* Ru(0001) with 1 ML of H in fcc sites, surface Ru atom (bonded to 3 H and 9 Ru, and to Si of the adsorbate; 0.2 Å above the adsorbate-free surface's top heavy atom) beside intact adsorbed SiF2, adsorbate coverage of 0.99 per nm²: RPBE ΔSCF on r2SCAN+rVV10 geometries (remark: its lab check passed, but had no case like this; a bond of the surface opens) core-level Ru 3d5/2 binding energy (from the Fermi level, calibrated to one measured line) 280.03 eV, core-level Ru 3d5/2 binding-energy shift (relative to the substrate's own line) 0.03 eV